## Au2AgZn4 (space group R-3m), (0001) face, 13.8 Å thin film
DFT-PBEsol results
remark: doubtful
workfunction: 4.24 eV

## Cd3HgS3Te (space group P1)
DFT-HSE06 results
calculated E_gap: 0.94 eV

## CoPt2Pd (space group R-3m), (11-20) face, 8.1 Å thin film
HSE12 results
net magnetic moment μ: 0.91 μB per atom

## YInSe3 (space group R3m), two-dimensional crystal, 1L
DFT (LDA) results
remark: doubtful
CBM depth below vacuum: 4.63 eV

## TaTcIrAl (space group F-43m), Nb substitutional on Ta, doped with 25% niobium
DFT-PBEsol results
DOS near EF (about ±0.4 eV): 0.109 states/eV per atom

## NdNiSb2 (space group P4/nmm), (1 0 0) face, 4.3 Å thin film
DFT-PBEsol results
DOS near EF (about ±0.2 eV): 1.380 states/eV per atom
spin polarization near the Fermi level: 67.23 %
largest on-site spin moment: 3.139 μ_B

## Ba3ZrFe2O9 (space group P-3m1), K substitutional on Ba (site 2 of 2), on 1 of 9 sublattice sites
MS1 results
remark: doubtful: it includes the strain energy of another functional's geometry
substitution energy E_sub: 1.40 eV

## MnAu2Sn6 (space group Immm), (0 0 1) face, 14.3 Å thin film
DFT-HSE06 results
calculated E_gap: 0.00 eV

## ordered Ti2In0.5Ga0.5 (space group C2/m), (1 1 0) face, 11.4 Å thin film
DFT-HSE06 results
DOS near EF (about ±0.2 eV): 0.548 states/eV per atom

## ScCoIn5 (space group P4/mmm), neutral In monovacancy (11-fold site), supercell of 28 atoms
DFT (LDA) results
DOS near EF (about ±0.4 eV): 0.497 states/eV per atom

## MgCd3Zn2S6, film, in (10-10) orientation,, thickness ≈ 12 Å, indexed as {11-20} in the underlying hexagonal cell, O substituted for the outermost S
DFT-HSE06 results
calculated lowest direct bandgap: 3.054 eV

## Cu2CdSiS2Se2 (space group Fmm2), (110) surface, 5.5 Å film
DFT-r2SCAN results
average nearest-neighbor distance: 2.243 Å
separation of the film's two opposite outermost atomic planes: 6.574 Å
shortest interatomic contact: 2.064 Å

## Ta12Cr (space group R-3m), (10-11) surface, 9.2 Å film
PET-MAD-S 1.6 (machine-learned potential) results
surface energy σ: 2.69 J/m2

## B19 MoRh (space group Pmma), (100) surface, 11.0 Å film
HSE03 results
DOS near EF (about ±0.2 eV): 0.735 states/eV per atom

## Fe2Ni5 (space group C2/c)
DFT-r2SCAN results
enthalpy of formation: -0.05 eV/atom

## PbCl2, film, in (001) orientation,, ≈9 Å thick, Cl → F substitution at the outermost Cl sites
DFT (LDA) results
calculated lowest direct bandgap: 3.757 eV